At the r²SCAN level, Hf3 N2 Sc1 [P$\bar{3}$m1] (remark: metallic, and in good metals electrons carry most of the heat) shows a bulk/shear modulus ratio of 2.08, a P-wave velocity V$_{P}$ of 4.91 km/s, a sound velocity v$_{T}$ (shear mode) of 2.66 km/s, an average sound speed v$_{avg}$ of 2.97 km/s, a Θ$_{D}$ of 353 K and a theoretical minimum κ$_{L}$ of 0.91 W m⁻¹ K⁻¹.